[GAM] In5Ga3As8 (Pmm2, orthorhombic), substitutional Sn on the As site (SnAs) (site 1 of 6), 1 out of 16 (remark: doubtful: it includes the strain energy of another functional's geometry): substitution energy = 1.34 eV
[OFR2] Ti3AlB4 (Pmmm, orthorhombic), substitutional Cd on the Al site (CdAl), 1 out of 4: substitution energy = 0.88 eV